TiSnPtSe6 in P312, sheet, 2 layers; HSE06; ionisation energy: 6.14 eV
fcc iridium; HSE06; mean density of states in a window of roughly ±0.4 eV centred on E$_{F}$: 0.688 states/eV per atom
In$_{4}$Pd$_{3}$Pt in R3, no. 146, neutral interstitial Pd, supercell size: 32 atoms, reference: pure elements; AM05 (remark: doubtful: it includes the strain energy of another functional's geometry); E$_{f}$: 1.87 eV
AuGa$_{3}$Sc$_{2}$ in P3m1, no. 156, (11$\bar{2}$0) facet, 4.3 Å thick; r²SCAN; work function φ: 4.33 eV
PtTa$_{5}$ in Cmmm, no. 65, (010) facet, 20.2 Å thick; PBEsol; mean density of states in a window of roughly ±0.2 eV centred on E$_{F}$: 0.909 states/eV per atom
AuIn$_{2}$La$_{3}$Mg$_{3}$ in P31m, no. 157, neutral vacant La site, cell size N$_{atoms}$ = 27; HISS; mean density of states in a window of roughly ±0.4 eV centred on E$_{F}$: 0.690 states/eV per atom
TlPO$_{3}$ (thallium metaphosphate) in P2$_{1}$/c, no. 14, (001) facet, 12.1 Å thick; HSE12s; ionisation energy: 7.59 eV
In$_{7}$Y in Fm$\bar{3}$m, no. 225; LDA; mean density of states in a window of roughly ±0.4 eV centred on E$_{F}$: 0.479 states/eV per atom
chalcopyrite zinc silicon arsenide, Pb atom occupying a Zn lattice site, 1 in every 10 substituted; r²SCAN; energy of substitution: 2.33 eV
BaLaZn4 in P6/mmm; r²SCAN; cell parameter a: 4.720 Å; cell parameter along the c axis: 7.907 Å
CoFe$_{8}$ in I4/mmm, no. 139; PBEsol; B$_{0}$: 210 GPa
MnNi$_{3}$ in P6$_{3}$/mmc, no. 194, (0001) facet, 6.1 Å thick; r2SCAN+rVV10 (remark: doubtful); mean density of states in a window of roughly ±0.2 eV centred on E$_{F}$: 0.666 states/eV per atom; spin polarization near the Fermi level: -62.02 %
BaLaMg$_{5}$Si$_{3}$ in Imm2, no. 44; MACE-MPA-0 (machine-learned potential); aggregate shear-wave velocity V$_{S}$: 3.110 km/s; θ$_{D}$^el: 354.4 K
MoNb$_{3}$Si$_{2}$Ti$_{2}$ in C2, no. 5; EV93; mean density of states in a window of roughly ±0.4 eV centred on E$_{F}$: 1.114 states/eV per atom
Sb$_{5}$SeY$_{6}$ in C2/m, no. 12, Si atom occupying a Sb lattice site (site 2 of 3), 1 in every 15 substituted; LDA (remark: doubtful: it includes the strain energy of another functional's geometry); energy of substitution: 1.11 eV
Mn$_{2}$B (dimanganese boride) in I4/mcm, no. 140, vanadium atom occupying a Mn lattice site, 1 in every 16 substituted; LDA (remark: doubtful: it includes the strain energy of another functional's geometry); energy of substitution: -0.26 eV
Cl$_{6}$Cr$_{2}$In in P$\bar{3}$1m, no. 162, (11$\bar{2}$0) facet, 6.2 Å thick; PBEsol; highest spin moment of any atom: 3.039 μ_B
Ge$_{2}$NSc$_{2}$Ti$_{2}$ in I4/mmm, no. 139, (100) facet, 6.0 Å thick; LDA; mean density of states in a window of roughly ±0.2 eV centred on E$_{F}$: 1.051 states/eV per atom
Co$_{3}$FeGa$_{4}$ in P4/mmm, no. 123; r2SCAN+rVV10; computed E$_{gap}$: 0.00 eV
AuMgZn$_{2}$ in I$\bar{4}$m2, no. 119, (100) facet, 10.1 Å thick; rev-vdW-DF2; mean density of states in a window of roughly ±0.2 eV centred on E$_{F}$: 0.339 states/eV per atom
Al$_{3}$GaN$_{3}$Sb, 2D form; TM (remark: doubtful); mean density of states in a window of roughly ±0.4 eV centred on E$_{F}$: 0.139 states/eV per atom
TiV2N in P4/nmm; rev-vdW-DF2; mean density of states in a window of roughly ±0.2 eV centred on E$_{F}$: 0.796 states/eV per atom
As$_{3}$In$_{6}$P$_{2}$Sb in P2/m, no. 10, neutral vacant P site, cell size N$_{atoms}$ = 24; r2SCAN-L; mean density of states in a window of roughly ±0.4 eV centred on E$_{F}$: 0.347 states/eV per atom
Br$_{4}$CaRb$_{2}$ in C2/m, no. 12, (100) facet, 12.2 Å thick; r2SCAN+rVV10+SOC; ionisation energy: 6.08 eV
ilmenite cadmium metastannate in R$\bar{3}$, no. 148, neutral C at an interstitial site, supercell size: 40 atoms, reference: pure elements; LDA (remark: doubtful: it includes the strain energy of another functional's geometry); E$_{f}$: 5.02 eV
RbNaCdO2 in C2/c, (001) surface, 9.6 Å film; r²SCAN; ionisation energy: 3.62 eV
BaTiO$_{3}$ (BTO) in C222$_{1}$, no. 20, Lu atom occupying a Ba lattice site (site 1 of 2), 1 in every 6 substituted; r2SCAN+D3(BJ)-ATM; energy of substitution: 1.00 eV
GaInSSe in Cm, no. 8, 2D form, 1-layer; r2SCAN+D3(BJ); formation energy: -0.57 eV atom⁻¹
CdO$_{3}$Sr$_{2}$ in P$\bar{3}$m1, no. 164, (10$\bar{1}$0) facet, 12.3 Å thick; r2SCAN+D4; γ$_{surf}$: 1.49 J m⁻²
TaTi in Cmmm, no. 65, (100) facet, 4.6 Å thick; HSE12; work function φ: 4.59 eV
CsLi$_{2}$Sb in Pmmn, no. 59, Bi atom occupying a Sb lattice site, 1 in every 8 substituted; LDA; computed widest band gap in the vicinity of the Fermi level: 0.625 eV; computed energy gap between occupied and unoccupied states: 0.625 eV
C$_{3}$Hf$_{2}$Nb in I4/mmm, no. 139; mBEEF; mean density of states in a window of roughly ±0.4 eV centred on E$_{F}$: 0.225 states/eV per atom